Relaxed structures from a DFT study of a neutral Te atom on As's site in clean GaAs(001)-β2(2×4)

They can include metastable forms and reference structures, such as a clean host or a free molecule. Learned potentials proposed many of the starting structures, and made any amorphous part.

A slab (As87Ga76H24Te, net moment 1 μB), relaxed in r2SCAN+rVV10 with the first 56 atoms held:
188
Lattice="15.9741 0 0 0 15.9741 0 0 0 27.5" pbc="T T F"
H 0.833 0 6
H 3.16 0 6
H 7.154 0 6
H 8.82 0 6
H 11.147 0 6
H 15.141 0 6
H 3.16 3.994 6
H 4.827 3.994 6
H 7.154 3.994 6
H 11.147 3.994 6
H 12.814 3.994 6
H 15.141 3.994 6
H 0.833 7.987 6
H 3.16 7.987 6
H 7.154 7.987 6
H 8.82 7.987 6
H 11.147 7.987 6
H 15.141 7.987 6
H 3.16 11.981 6
H 4.827 11.981 6
H 7.154 11.981 6
H 11.147 11.981 6
H 12.814 11.981 6
H 15.141 11.981 6
As 1.997 0 6.994
As 5.99 0 6.994
As 9.984 0 6.994
As 13.977 0 6.994
As 1.997 3.994 6.994
As 5.99 3.994 6.994
As 9.984 3.994 6.994
As 13.977 3.994 6.994
As 1.997 7.987 6.994
As 5.99 7.987 6.994
As 9.984 7.987 6.994
As 13.977 7.987 6.994
As 1.997 11.981 6.994
As 5.99 11.981 6.994
As 9.984 11.981 6.994
As 13.977 11.981 6.994
Ga 1.997 1.997 8.406
Ga 5.99 1.997 8.406
Ga 9.984 1.997 8.406
Ga 13.977 1.997 8.406
Ga 1.997 5.99 8.406
Ga 5.99 5.99 8.406
Ga 9.984 5.99 8.406
Ga 13.977 5.99 8.406
Ga 1.997 9.984 8.406
Ga 5.99 9.984 8.406
Ga 9.984 9.984 8.406
Ga 13.977 9.984 8.406
Ga 1.997 13.977 8.406
Ga 5.99 13.977 8.406
Ga 9.984 13.977 8.406
Ga 13.977 13.977 8.406
As 12.004 1.926 9.819
As 0.019 2.025 9.828
As 4.008 1.959 9.833
As 8.009 1.99 9.822
As 0.02 5.966 9.817
As 4.016 6.034 9.813
As 8.001 5.991 9.805
As 12.003 6.068 9.809
As 4.008 9.943 9.83
As 12 9.94 9.826
As 0.019 10.007 9.825
As 8.015 10.009 9.834
As 8.005 13.939 9.808
As 0.019 13.951 9.813
As 4.014 14.018 9.807
As 11.999 14.02 9.813
Ga 12.204 4.003 11.076
Ga 4.016 4.011 11.194
Ga 7.937 4.001 11.164
Ga 0.053 7.982 11.234
Ga 8.039 7.988 11.249
Ga 0.101 11.985 11.247
Ga 4.036 11.995 11.191
Ga 12.041 11.986 11.187
Ga 8.031 15.934 11.235
Ga 0.054 15.967 11.226
Ga 0.12 4.003 11.251
Ga 4.089 7.976 11.29
Ga 12.103 8 11.318
Ga 8.099 11.991 11.264
Ga 12.104 15.95 11.308
Ga 4.085 15.957 11.281
As 6.013 3.994 12.626
As 14.074 4.021 12.623
As 2.076 12.014 12.648
As 6.051 11.976 12.593
As 10.093 12.009 12.65
As 14.043 11.996 12.595
As 2.076 4.032 12.667
Te 10.096 4.037 12.689
As 2.06 7.957 12.668
As 6.077 7.99 12.7
As 10.054 7.988 12.678
As 14.08 7.976 12.724
As 2.059 15.945 12.66
As 10.048 15.897 12.654
As 6.072 15.959 12.687
As 14.081 15.951 12.714
Ga 2.1 2.01 14.014
Ga 14.055 2.033 14.044
Ga 2.099 10.004 14.012
Ga 10.03 10.026 14.038
Ga 6.06 2.007 14.061
Ga 6.07 5.97 14.075
Ga 14.046 5.96 14.14
Ga 6.07 10.026 14.07
Ga 14.049 10.041 14.054
Ga 6.063 13.929 14.055
Ga 14.056 13.917 14.112
Ga 2.007 13.96 14.14
Ga 10.022 1.822 14.16
Ga 2.007 5.982 14.161
Ga 10.125 13.932 14.161
Ga 10.139 6.17 14.338
As 12.038 2.035 15.427
As 0.12 2.052 15.389
As 0.12 10.041 15.389
As 12.015 10.021 15.403
As 4.068 2.053 15.46
As 8.026 2.056 15.499
As 4.069 5.943 15.482
As 8.042 5.937 15.533
As 4.067 10.034 15.455
As 8.059 10.03 15.472
As 4.063 13.925 15.463
As 8.06 13.906 15.47
As 0.007 5.963 15.637
As 0.012 13.945 15.614
As 12.131 13.944 15.618
As 12.164 5.981 15.709
Ga 4.057 0.001 16.762
Ga 15.816 0.122 16.841
Ga 4.062 7.997 16.784
Ga 8.092 7.999 16.837
Ga 8.068 15.956 16.775
Ga 12.304 0.099 16.872
Ga 15.805 8.126 16.86
Ga 12.247 8.155 16.944
Ga 15.895 3.873 17.018
Ga 4.136 3.996 16.998
Ga 12.203 11.863 17.006
Ga 15.901 11.869 17.005
Ga 4.12 11.979 16.977
Ga 8.014 11.97 16.994
Ga 12.14 3.855 17.085
Ga 8.055 3.997 17.068
As 1.97 0.018 18.108
As 6.058 0.002 18.106
As 1.967 8.002 18.113
As 6.06 8.002 18.128
As 10.164 15.966 18.109
As 10.145 7.946 18.19
As 2.084 3.991 18.419
As 2.082 11.97 18.412
As 10.055 11.959 18.421
As 14.07 0.694 18.464
As 14.053 3.219 18.523
As 10.05 4.023 18.502
As 14.068 8.731 18.482
As 14.057 11.255 18.517
As 6.058 11.974 18.525
As 6.07 4.005 18.552
Ga 2.681 1.863 19.488
Ga 9.47 1.86 19.455
Ga 2.643 6.14 19.494
Ga 2.674 9.843 19.495
Ga 9.433 9.83 19.493
Ga 2.661 14.118 19.459
Ga 9.467 14.1 19.459
Ga 6.058 14.181 19.748
Ga 6.073 1.788 19.765
Ga 6.114 6.224 19.796
Ga 6.053 9.778 19.792
Ga 9.933 6.17 19.92
As 8.01 14.705 21.246
As 4.126 1.242 21.274
As 8.024 1.237 21.25
As 4.106 6.73 21.268
As 7.986 6.776 21.327
As 4.101 9.238 21.296
As 7.985 9.276 21.306
As 4.111 14.708 21.256

A slab (As87Ga76H24Te, net moment 1 μB), relaxed in r2SCAN+rVV10 with the first 56 atoms held:
188
Lattice="15.9741 0 0 0 15.9741 0 0 0 27.5" pbc="T T F"
H 0.833 0 6
H 3.16 0 6
H 7.154 0 6
H 8.82 0 6
H 11.147 0 6
H 15.141 0 6
H 3.16 3.994 6
H 4.827 3.994 6
H 7.154 3.994 6
H 11.147 3.994 6
H 12.814 3.994 6
H 15.141 3.994 6
H 0.833 7.987 6
H 3.16 7.987 6
H 7.154 7.987 6
H 8.82 7.987 6
H 11.147 7.987 6
H 15.141 7.987 6
H 3.16 11.981 6
H 4.827 11.981 6
H 7.154 11.981 6
H 11.147 11.981 6
H 12.814 11.981 6
H 15.141 11.981 6
As 1.997 0 6.994
As 5.99 0 6.994
As 9.984 0 6.994
As 13.977 0 6.994
As 1.997 3.994 6.994
As 5.99 3.994 6.994
As 9.984 3.994 6.994
As 13.977 3.994 6.994
As 1.997 7.987 6.994
As 5.99 7.987 6.994
As 9.984 7.987 6.994
As 13.977 7.987 6.994
As 1.997 11.981 6.994
As 5.99 11.981 6.994
As 9.984 11.981 6.994
As 13.977 11.981 6.994
Ga 1.997 1.997 8.406
Ga 5.99 1.997 8.406
Ga 9.984 1.997 8.406
Ga 13.977 1.997 8.406
Ga 1.997 5.99 8.406
Ga 5.99 5.99 8.406
Ga 9.984 5.99 8.406
Ga 13.977 5.99 8.406
Ga 1.997 9.984 8.406
Ga 5.99 9.984 8.406
Ga 9.984 9.984 8.406
Ga 13.977 9.984 8.406
Ga 1.997 13.977 8.406
Ga 5.99 13.977 8.406
Ga 9.984 13.977 8.406
Ga 13.977 13.977 8.406
As 12.002 1.946 9.825
As 0.019 2.015 9.825
As 4.007 1.952 9.83
As 8.014 2.02 9.831
As 0.022 5.934 9.808
As 4.014 6.032 9.811
As 8.006 5.957 9.81
As 11.996 6.005 9.806
As 4.007 9.946 9.833
As 0.023 10.039 9.819
As 8.014 10.014 9.834
As 11.998 9.976 9.818
As 8.004 13.948 9.81
As 0.019 13.955 9.815
As 4.014 14.021 9.81
As 12 14.029 9.814
Ga 0.219 7.981 11.12
Ga 4.043 4.003 11.188
Ga 12.022 3.978 11.196
Ga 8.025 7.971 11.215
Ga 11.926 7.985 11.198
Ga 4.041 12.001 11.195
Ga 12.024 12.012 11.203
Ga 0.055 15.965 11.242
Ga 8.043 15.956 11.228
Ga 0.117 3.978 11.264
Ga 8.094 4.002 11.256
Ga 4.113 7.974 11.281
Ga 0.119 12.007 11.269
Ga 8.092 11.999 11.261
Ga 4.089 15.958 11.293
Ga 12.088 15.967 11.306
As 6.052 3.985 12.593
As 14.04 3.962 12.591
As 6.051 11.984 12.602
As 14.043 12.051 12.598
As 2.087 4.011 12.656
As 10.083 4.014 12.656
As 2.096 7.955 12.68
As 6.085 7.982 12.692
As 10.008 7.956 12.684
Te 14.075 7.969 12.746
As 2.086 12.029 12.665
As 10.082 12.028 12.66
As 2.06 15.937 12.673
As 10.047 15.939 12.668
As 6.081 15.965 12.692
As 14.072 15.951 12.716
Ga 2.103 2.002 14.028
Ga 10.028 2.002 14.023
Ga 6.061 5.944 14.045
Ga 2.11 10.016 14.015
Ga 10.018 10.02 14.014
Ga 6.054 2.024 14.06
Ga 14.057 2.014 14.065
Ga 2.015 5.951 14.146
Ga 10.115 5.953 14.149
Ga 6.056 10.019 14.057
Ga 6.052 13.94 14.071
Ga 14.055 10.239 14.193
Ga 2.004 13.968 14.182
Ga 10.121 13.969 14.168
Ga 14.069 13.954 14.152
Ga 14.049 5.727 14.253
As 0.124 2.038 15.402
As 12.009 2.027 15.398
As 11.978 10.039 15.428
As 0.152 10.058 15.432
As 4.07 2.021 15.467
As 8.055 2.048 15.454
As 4.07 5.929 15.467
As 8.059 5.925 15.465
As 4.071 10.046 15.462
As 8.053 10.053 15.457
As 4.064 13.92 15.495
As 8.058 13.918 15.478
As 12.123 13.951 15.638
As 0.036 5.934 15.657
As 12.09 5.942 15.664
As 0.015 13.946 15.663
Ga 8.068 7.991 16.746
Ga 8.063 0.001 16.776
Ga 4.05 7.989 16.752
Ga 4.027 15.958 16.82
Ga 12.298 0.12 16.877
Ga 15.875 0.137 16.905
Ga 12.299 8.108 16.873
Ga 15.811 8.107 16.855
Ga 12.193 3.842 17.036
Ga 15.924 3.846 17.042
Ga 4.116 3.973 16.974
Ga 8.007 3.982 16.982
Ga 12.195 11.877 17.046
Ga 4.086 11.983 17.027
Ga 7.996 11.985 17.006
Ga 0 11.868 17.089
As 6.062 0.001 18.116
As 10.155 0.009 18.118
As 1.967 7.982 18.103
As 6.063 7.995 18.086
As 10.15 8.004 18.105
As 1.984 15.925 18.185
As 2.094 3.96 18.429
As 10.038 3.97 18.427
As 10.04 11.983 18.437
As 14.062 0.704 18.469
As 14.054 3.228 18.533
As 6.065 3.98 18.518
As 14.059 8.698 18.465
As 14.058 11.223 18.524
As 2.099 12.014 18.488
As 6.054 11.99 18.543
Ga 2.661 9.852 19.448
Ga 2.701 1.825 19.496
Ga 9.444 1.843 19.506
Ga 2.663 6.113 19.45
Ga 9.462 6.128 19.458
Ga 9.446 9.848 19.492
Ga 9.489 14.13 19.514
Ga 6.063 6.196 19.727
Ga 6.067 1.778 19.781
Ga 6.055 9.775 19.753
Ga 6.019 14.203 19.791
Ga 2.204 14.144 19.907
As 4.12 6.718 21.235
As 8.005 6.718 21.246
As 4.106 9.223 21.241
As 8.011 1.246 21.301
As 4.145 1.274 21.309
As 7.995 9.224 21.27
As 4.142 14.748 21.32
As 8.013 14.712 21.278

A slab (As87Ga76H24Te, net moment 1 μB), relaxed in r2SCAN+rVV10 with the first 56 atoms held:
188
Lattice="15.9741 0 0 0 15.9741 0 0 0 27.5" pbc="T T F"
H 0.833 0 6
H 3.16 0 6
H 7.154 0 6
H 8.82 0 6
H 11.147 0 6
H 15.141 0 6
H 3.16 3.994 6
H 4.827 3.994 6
H 7.154 3.994 6
H 11.147 3.994 6
H 12.814 3.994 6
H 15.141 3.994 6
H 0.833 7.987 6
H 3.16 7.987 6
H 7.154 7.987 6
H 8.82 7.987 6
H 11.147 7.987 6
H 15.141 7.987 6
H 3.16 11.981 6
H 4.827 11.981 6
H 7.154 11.981 6
H 11.147 11.981 6
H 12.814 11.981 6
H 15.141 11.981 6
As 1.997 0 6.994
As 5.99 0 6.994
As 9.984 0 6.994
As 13.977 0 6.994
As 1.997 3.994 6.994
As 5.99 3.994 6.994
As 9.984 3.994 6.994
As 13.977 3.994 6.994
As 1.997 7.987 6.994
As 5.99 7.987 6.994
As 9.984 7.987 6.994
As 13.977 7.987 6.994
As 1.997 11.981 6.994
As 5.99 11.981 6.994
As 9.984 11.981 6.994
As 13.977 11.981 6.994
Ga 1.997 1.997 8.406
Ga 5.99 1.997 8.406
Ga 9.984 1.997 8.406
Ga 13.977 1.997 8.406
Ga 1.997 5.99 8.406
Ga 5.99 5.99 8.406
Ga 9.984 5.99 8.406
Ga 13.977 5.99 8.406
Ga 1.997 9.984 8.406
Ga 5.99 9.984 8.406
Ga 9.984 9.984 8.406
Ga 13.977 9.984 8.406
Ga 1.997 13.977 8.406
Ga 5.99 13.977 8.406
Ga 9.984 13.977 8.406
Ga 13.977 13.977 8.406
As 0.019 2.02 9.825
As 4.007 1.958 9.83
As 8.014 2.024 9.831
As 12.002 1.952 9.826
As 0.023 5.935 9.81
As 4.015 6.031 9.814
As 8.005 5.958 9.813
As 11.996 6.005 9.807
As 4.007 9.941 9.833
As 0.023 10.035 9.819
As 8.014 10.009 9.834
As 11.997 9.97 9.817
As 8.005 13.947 9.807
As 0.019 13.954 9.813
As 4.014 14.021 9.808
As 12 14.03 9.813
Ga 0.221 7.979 11.127
Ga 4.04 4.006 11.197
Ga 12.025 3.983 11.204
Ga 8.022 7.969 11.224
Ga 11.926 7.982 11.203
Ga 4.043 11.998 11.186
Ga 12.022 12.008 11.195
Ga 0.053 15.968 11.235
Ga 8.046 15.958 11.22
Ga 0.119 3.981 11.271
Ga 8.093 4.004 11.262
Ga 4.111 7.971 11.289
Ga 0.117 12.004 11.262
Ga 8.094 11.996 11.255
Ga 4.092 15.961 11.285
Ga 12.087 15.971 11.3
As 6.051 3.99 12.603
As 14.043 3.973 12.601
As 6.052 11.978 12.593
As 14.04 12.039 12.588
As 2.086 4.019 12.668
As 10.083 4.018 12.662
As 2.095 7.949 12.691
As 6.081 7.978 12.704
As 10.008 7.951 12.69
As 2.088 12.021 12.654
As 10.082 12.023 12.654
As 2.061 15.944 12.661
As 10.046 15.945 12.662
As 6.084 15.969 12.68
As 14.071 15.959 12.709
Te 14.076 7.96 12.752
Ga 2.102 2.001 14.027
Ga 10.027 2.004 14.024
Ga 2.11 10.016 14.015
Ga 10.02 10.017 14.013
Ga 6.062 13.94 14.045
Ga 6.056 2.022 14.057
Ga 14.058 2.02 14.066
Ga 6.052 5.943 14.071
Ga 6.054 10.021 14.06
Ga 2.01 13.968 14.15
Ga 14.052 13.951 14.122
Ga 2.009 5.951 14.179
Ga 10.116 5.951 14.166
Ga 14.054 10.229 14.19
Ga 10.121 13.97 14.151
Ga 14.067 5.727 14.285
As 12.008 2.032 15.399
As 0.124 2.052 15.404
As 0.152 10.044 15.429
As 11.979 10.033 15.427
As 4.071 2.053 15.463
As 8.053 2.06 15.456
As 4.065 5.927 15.497
As 8.057 5.924 15.481
As 4.068 10.013 15.467
As 8.055 10.04 15.455
As 4.07 13.921 15.464
As 8.06 13.918 15.462
As 0.009 13.942 15.618
As 12.119 13.95 15.623
As 0.043 5.937 15.704
As 12.095 5.942 15.679
Ga 4.051 0.001 16.76
Ga 8.067 0.003 16.754
Ga 15.819 0.116 16.845
Ga 4.026 7.971 16.813
Ga 8.065 7.988 16.769
Ga 12.291 0.116 16.863
Ga 12.306 8.111 16.888
Ga 15.868 8.129 16.917
Ga 4.086 3.984 17.029
Ga 7.996 3.985 17.008
Ga 12.191 11.88 17.03
Ga 15.926 11.883 17.036
Ga 4.116 11.97 16.972
Ga 8.007 11.981 16.981
Ga 0.001 3.829 17.096
Ga 12.197 3.838 17.051
As 6.063 0.007 18.095
As 10.151 0.015 18.111
As 6.062 7.988 18.107
As 10.156 7.993 18.113
As 1.968 15.968 18.109
As 1.985 7.936 18.181
As 10.039 3.979 18.438
As 2.093 11.962 18.426
As 10.04 11.972 18.425
As 14.059 0.683 18.458
As 14.058 3.206 18.539
As 2.101 4.01 18.49
As 6.053 3.997 18.544
As 14.063 8.718 18.476
As 14.054 11.244 18.517
As 6.064 11.971 18.516
Ga 2.667 1.856 19.459
Ga 9.44 1.852 19.501
Ga 9.491 6.133 19.508
Ga 2.696 9.819 19.483
Ga 9.451 9.837 19.494
Ga 2.667 14.108 19.46
Ga 9.46 14.122 19.468
Ga 6.063 14.183 19.735
Ga 6.055 1.784 19.763
Ga 6.016 6.215 19.781
Ga 6.067 9.767 19.77
Ga 2.197 6.15 19.906
As 4.123 14.702 21.249
As 4.109 1.233 21.255
As 7.993 1.234 21.283
As 8.014 6.728 21.267
As 4.143 6.763 21.31
As 8.015 9.235 21.286
As 4.143 9.263 21.294
As 8.002 14.702 21.259

A slab (As87Ga76H24Te, net moment 1 μB), relaxed in r2SCAN+rVV10 with the first 56 atoms held:
188
Lattice="15.9741 0 0 0 15.9741 0 0 0 27.5" pbc="T T F"
H 0.833 0 6
H 3.16 0 6
H 7.154 0 6
H 8.82 0 6
H 11.147 0 6
H 15.141 0 6
H 3.16 3.994 6
H 4.827 3.994 6
H 7.154 3.994 6
H 11.147 3.994 6
H 12.814 3.994 6
H 15.141 3.994 6
H 0.833 7.987 6
H 3.16 7.987 6
H 7.154 7.987 6
H 8.82 7.987 6
H 11.147 7.987 6
H 15.141 7.987 6
H 3.16 11.981 6
H 4.827 11.981 6
H 7.154 11.981 6
H 11.147 11.981 6
H 12.814 11.981 6
H 15.141 11.981 6
As 1.997 0 6.994
As 5.99 0 6.994
As 9.984 0 6.994
As 13.977 0 6.994
As 1.997 3.994 6.994
As 5.99 3.994 6.994
As 9.984 3.994 6.994
As 13.977 3.994 6.994
As 1.997 7.987 6.994
As 5.99 7.987 6.994
As 9.984 7.987 6.994
As 13.977 7.987 6.994
As 1.997 11.981 6.994
As 5.99 11.981 6.994
As 9.984 11.981 6.994
As 13.977 11.981 6.994
Ga 1.997 1.997 8.406
Ga 5.99 1.997 8.406
Ga 9.984 1.997 8.406
Ga 13.977 1.997 8.406
Ga 1.997 5.99 8.406
Ga 5.99 5.99 8.406
Ga 9.984 5.99 8.406
Ga 13.977 5.99 8.406
Ga 1.997 9.984 8.406
Ga 5.99 9.984 8.406
Ga 9.984 9.984 8.406
Ga 13.977 9.984 8.406
Ga 1.997 13.977 8.406
Ga 5.99 13.977 8.406
Ga 9.984 13.977 8.406
Ga 13.977 13.977 8.406
As 11.997 1.916 9.816
As 0.023 1.989 9.818
As 4.008 1.953 9.833
As 8.014 2.021 9.834
As 0.023 5.992 9.807
As 4.015 6.033 9.811
As 8.006 5.96 9.811
As 11.996 6.071 9.805
As 4.007 9.948 9.83
As 12.002 9.946 9.826
As 0.019 10.013 9.826
As 8.014 10.015 9.831
As 0.02 13.948 9.815
As 8.005 13.945 9.81
As 4.015 14.018 9.81
As 12 14.021 9.815
Ga 0.284 3.995 11.14
Ga 11.856 3.998 11.062
Ga 4.064 4.008 11.188
Ga 0.068 7.999 11.246
Ga 8.042 7.975 11.216
Ga 4.037 11.997 11.2
Ga 12.039 11.991 11.194
Ga 8.039 15.952 11.224
Ga 8.078 4.006 11.257
Ga 4.098 7.978 11.282
Ga 12.076 8.004 11.313
Ga 0.106 11.987 11.26
Ga 8.097 11.996 11.265
Ga 0.07 15.945 11.252
Ga 12.078 15.946 11.318
Ga 4.096 15.954 11.29
As 6.054 3.989 12.605
Te 14.038 4.01 12.606
As 6.052 11.982 12.602
As 14.044 12.006 12.603
As 2.123 4.024 12.677
As 10.056 4.026 12.67
As 2.071 7.968 12.667
As 6.086 7.986 12.683
As 10.039 7.969 12.666
As 14.073 8.014 12.71
As 2.078 12.017 12.662
As 10.091 12.017 12.656
As 2.071 15.926 12.676
As 10.039 15.928 12.671
As 14.075 15.91 12.716
As 6.083 15.964 12.695
Ga 2.116 1.992 14.019
Ga 10.022 1.993 14.011
Ga 6.064 5.958 14.048
Ga 2.105 10.008 14.028
Ga 10.027 10.011 14.023
Ga 6.058 2.021 14.063
Ga 2.02 5.993 14.148
Ga 10.117 5.995 14.146
Ga 6.057 10.017 14.058
Ga 14.059 10.064 14.066
Ga 6.054 13.934 14.072
Ga 14.063 1.865 14.194
Ga 2.006 13.95 14.183
Ga 14.071 13.9 14.153
Ga 10.122 13.95 14.168
Ga 14.056 6.122 14.251
As 0.159 2.032 15.431
As 11.982 2.02 15.425
As 12.01 10.031 15.397
As 0.125 10.051 15.403
As 4.072 2.021 15.472
As 8.06 2.05 15.457
As 4.073 5.937 15.47
As 8.063 5.933 15.465
As 4.074 10.048 15.464
As 8.055 10.055 15.457
As 4.066 13.916 15.497
As 8.06 13.913 15.48
As 12.126 13.944 15.637
As 0.042 5.968 15.657
As 12.092 5.977 15.66
As 0.016 13.939 15.664
Ga 4.054 7.997 16.76
Ga 8.07 7.999 16.752
Ga 4.028 15.953 16.821
Ga 8.066 15.972 16.775
Ga 12.287 0.102 16.895
Ga 15.89 0.119 16.924
Ga 12.283 8.134 16.885
Ga 15.832 8.134 16.868
Ga 12.212 3.869 17.023
Ga 15.913 3.873 17.033
Ga 4.118 3.98 16.973
Ga 8.011 3.99 16.981
Ga 12.212 11.857 17.023
Ga 4.088 11.981 17.033
Ga 7.998 11.981 17.011
Ga 15.967 11.849 17.071
As 6.065 0.002 18.114
As 10.15 0 18.127
As 1.978 7.996 18.118
As 6.066 7.999 18.094
As 10.145 8.016 18.119
As 1.994 15.916 18.198
As 2.091 3.97 18.421
As 10.049 3.981 18.418
As 10.049 11.979 18.43
As 14.065 0.709 18.467
As 14.056 3.235 18.526
As 6.068 3.985 18.516
As 14.061 8.7 18.469
As 14.06 11.224 18.526
As 2.095 12.012 18.483
As 6.056 11.991 18.549
Ga 2.7 1.833 19.491
Ga 9.453 1.851 19.5
Ga 2.66 6.12 19.459
Ga 9.474 6.133 19.466
Ga 2.67 9.864 19.462
Ga 9.441 9.858 19.503
Ga 9.495 14.117 19.524
Ga 6.065 6.199 19.732
Ga 6.07 1.782 19.775
Ga 6.058 9.777 19.763
Ga 6.022 14.205 19.791
Ga 2.204 14.133 19.92
As 4.123 6.719 21.243
As 4.148 1.282 21.303
As 8.017 1.253 21.294
As 8.008 6.717 21.251
As 4.112 9.226 21.255
As 7.996 9.225 21.283
As 8.015 14.718 21.28
As 4.15 14.756 21.321

A slab (As87Ga76H24Te, net moment 1 μB), relaxed in r2SCAN+rVV10 with the first 56 atoms held:
188
Lattice="15.9741 0 0 0 15.9741 0 0 0 27.5" pbc="T T F"
H 0.833 0 6
H 3.16 0 6
H 7.154 0 6
H 8.82 0 6
H 11.147 0 6
H 15.141 0 6
H 3.16 3.994 6
H 4.827 3.994 6
H 7.154 3.994 6
H 11.147 3.994 6
H 12.814 3.994 6
H 15.141 3.994 6
H 0.833 7.987 6
H 3.16 7.987 6
H 7.154 7.987 6
H 8.82 7.987 6
H 11.147 7.987 6
H 15.141 7.987 6
H 3.16 11.981 6
H 4.827 11.981 6
H 7.154 11.981 6
H 11.147 11.981 6
H 12.814 11.981 6
H 15.141 11.981 6
As 1.997 0 6.994
As 5.99 0 6.994
As 9.984 0 6.994
As 13.977 0 6.994
As 1.997 3.994 6.994
As 5.99 3.994 6.994
As 9.984 3.994 6.994
As 13.977 3.994 6.994
As 1.997 7.987 6.994
As 5.99 7.987 6.994
As 9.984 7.987 6.994
As 13.977 7.987 6.994
As 1.997 11.981 6.994
As 5.99 11.981 6.994
As 9.984 11.981 6.994
As 13.977 11.981 6.994
Ga 1.997 1.997 8.406
Ga 5.99 1.997 8.406
Ga 9.984 1.997 8.406
Ga 13.977 1.997 8.406
Ga 1.997 5.99 8.406
Ga 5.99 5.99 8.406
Ga 9.984 5.99 8.406
Ga 13.977 5.99 8.406
Ga 1.997 9.984 8.406
Ga 5.99 9.984 8.406
Ga 9.984 9.984 8.406
Ga 13.977 9.984 8.406
Ga 1.997 13.977 8.406
Ga 5.99 13.977 8.406
Ga 9.984 13.977 8.406
Ga 13.977 13.977 8.406
As 11.997 1.922 9.816
As 0.023 1.994 9.818
As 4.008 1.959 9.833
As 8.014 2.026 9.834
As 0.023 5.992 9.808
As 4.015 6.033 9.814
As 8.005 5.961 9.813
As 11.996 6.07 9.806
As 4.007 9.942 9.83
As 12.002 9.94 9.826
As 0.019 10.008 9.826
As 8.014 10.01 9.831
As 0.019 13.947 9.814
As 8.005 13.944 9.807
As 4.015 14.018 9.808
As 12 14.021 9.814
Ga 0.286 3.998 11.146
Ga 11.857 4.001 11.069
Ga 4.061 4.01 11.197
Ga 8.04 7.973 11.225
Ga 4.039 11.995 11.191
Ga 12.037 11.986 11.186
Ga 0.068 15.948 11.245
Ga 8.042 15.954 11.215
Ga 8.076 4.009 11.263
Ga 0.07 7.997 11.254
Ga 4.096 7.975 11.29
Ga 12.078 7.999 11.319
Ga 0.105 11.984 11.253
Ga 8.099 11.993 11.259
Ga 4.098 15.958 11.281
Ga 12.077 15.95 11.312
As 6.053 3.995 12.615
Te 14.04 4.023 12.614
As 6.053 11.976 12.592
As 14.041 11.995 12.594
As 2.121 4.032 12.688
As 10.056 4.031 12.676
As 2.07 7.961 12.679
As 6.083 7.983 12.695
As 10.04 7.963 12.673
As 14.075 8.005 12.718
As 2.08 12.01 12.651
As 10.092 12.012 12.65
As 2.071 15.933 12.665
As 10.039 15.934 12.665
As 14.073 15.92 12.708
As 6.086 15.968 12.682
Ga 2.115 1.992 14.018
Ga 10.021 1.996 14.012
Ga 2.106 10.009 14.027
Ga 10.029 10.009 14.022
Ga 6.064 13.935 14.046
Ga 6.059 2.02 14.06
Ga 6.055 5.958 14.073
Ga 6.057 10.02 14.061
Ga 14.059 10.057 14.065
Ga 2.012 13.95 14.15
Ga 14.054 13.899 14.123
Ga 14.062 1.875 14.191
Ga 2.015 5.995 14.181
Ga 10.118 5.994 14.164
Ga 10.122 13.952 14.151
Ga 14.075 6.126 14.285
As 0.157 2.046 15.432
As 11.981 2.027 15.424
As 0.126 10.036 15.401
As 12.011 10.025 15.397
As 4.074 2.054 15.466
As 8.057 2.063 15.458
As 4.068 5.936 15.501
As 8.061 5.932 15.482
As 4.071 10.017 15.468
As 8.057 10.044 15.454
As 4.072 13.918 15.466
As 8.062 13.914 15.463
As 0.011 13.936 15.617
As 12.121 13.944 15.622
As 0.05 5.973 15.705
As 12.097 5.978 15.675
Ga 8.07 0.001 16.751
Ga 4.029 7.98 16.82
Ga 8.066 7.996 16.774
Ga 4.054 15.972 16.758
Ga 12.281 0.1 16.88
Ga 15.834 0.099 16.863
Ga 12.289 8.138 16.901
Ga 15.89 8.156 16.931
Ga 12.216 3.867 17.038
Ga 4.087 3.993 17.029
Ga 7.999 3.994 17.007
Ga 12.208 11.861 17.008
Ga 15.915 11.865 17.016
Ga 4.119 11.968 16.977
Ga 8.009 11.978 16.985
Ga 15.965 3.857 17.09
As 6.067 0.009 18.092
As 10.146 0.011 18.118
As 6.065 7.995 18.114
As 10.148 8.008 18.127
As 1.977 15.963 18.118
As 1.997 7.951 18.198
As 10.049 3.992 18.429
As 2.089 11.958 18.422
As 10.049 11.969 18.42
As 14.061 0.688 18.456
As 14.06 3.213 18.533
As 2.097 4.024 18.484
As 6.057 4.005 18.544
As 14.065 8.721 18.481
As 14.056 11.246 18.519
As 6.068 11.973 18.521
Ga 2.666 1.867 19.452
Ga 9.448 1.862 19.495
Ga 9.497 6.14 19.515
Ga 2.707 9.832 19.499
Ga 9.446 9.848 19.508
Ga 2.671 14.097 19.464
Ga 9.461 14.111 19.471
Ga 6.067 14.186 19.736
Ga 6.058 1.79 19.758
Ga 6.019 6.221 19.787
Ga 6.072 9.771 19.78
Ga 2.204 6.159 19.913
As 4.11 1.241 21.248
As 4.127 14.709 21.249
As 7.998 1.242 21.276
As 8.015 6.729 21.274
As 4.148 6.77 21.32
As 8.016 9.238 21.302
As 4.153 9.27 21.31
As 8.006 14.708 21.259
